| Compound | System | Method | Remark | Result |
|---|---|---|---|---|
| α-cristobalite SiO2(101) with 4.9 single silanols per nm² | reaction O-GaMe2* + OH → O-GaMe(CH2)* + H2O (hydrogen abstraction by a radical; following O-H* + GaMe3 → O-GaMe2* + CH4; the grafted Ga is bonded to one O and one OH of the surface), 1.63 nm² cell | rev-vdW-DF2//r2SCAN+rVV10 | not checked against measurements; no other adsorption site was searched | adsorption energy before reaction (negative if bound) -0.62 eV |
| β-Si3N4(0001) with 6.0 NH2 and 6.0 NH per nm² | reaction N-SiH2(NHtBu)* + N → N-SiH(NHtBu)* + NH (hydrogen abstraction by a radical; following N-H* + SiH2(NHtBu)2 → N-SiH2(NHtBu)* + tBuNH2; the grafted Si is bonded to one NH of the surface), 1.50 nm² cell | r2SCAN+rVV10 | not checked against measurements; no other adsorption site was searched | adsorption energy before reaction (negative if bound) -0.17 eV |
| (OH + H)/Ge(100)-(2×1) (one pair on each dimer, every OH on the same side of the row) | etch step (*Ge)2(*GeH)Ge(OH) + HCl(g) → (*Ge)2(*GeH)GeCl + H2O(g) (HCl replacing OH), Ge site (starting bonds O 1.80, Ge 2.44, Ge 2.45, Ge 2.52 Å) whose 1.80 Å bond is broken, cell area 1.28 nm² | r2SCAN+rVV10 | not checked against measurements; a proton is already shared or passed in the adsorbed state | adsorption energy before reaction (negative if bound) -0.79 eV |
| Si(100)-2×1 with the dangling bond of every dimer atom saturated by one H | etch step (*Si)2(*SiH)Si• + CF4(g) → (*Si)2(*SiH)SiF + CF3(g) (the dangling bond taking F from CF4), A_cell = 1.18 nm² | rev-vdW-DF2//r2SCAN+rVV10 | not checked against measurements | adsorption energy before reaction (negative if bound) -0.17 eV; reaction energy (from the separated reactants to the separated products) -0.25 eV; reaction energy (from the separated reactants to the adsorbed products, before desorption) -0.38 eV; desorption energy of the gaseous product 0.13 eV |
| bare GaAs(110) | reaction H2 → H* + H* (dissociative adsorption), 1.35 nm² cell | ωB97M-V//r2SCAN+rVV10 | not checked against measurements | adsorption energy before reaction (negative if bound) -0.12 eV; reaction energy (from the separated reactants to the product) 0.31 eV; reaction energy (from the separated reactants to the product, at the best site found) -0.23 eV |
| fluorine-terminated m-HfO2(-111) with a F surface density of 18.3 nm⁻² | ligand transfer F* + SiFCl3 → Cl* + SiF2Cl2, which hands Cl to a top Hf atom (originally bonded to 5 F and 3 O), 1.31 nm² slab cell | ωB97M-V//r2SCAN+rVV10 | not checked against measurements; the starting site has a lower form; the surface is metastable, as it has a lower form | adsorption energy before reaction (negative if bound) -0.63 eV; reaction energy (from the separated reactants to the adsorbed products, before desorption) -0.22 eV; reaction energy (from the separated reactants to the separated products, in the surface's lowest form found) -0.16 eV |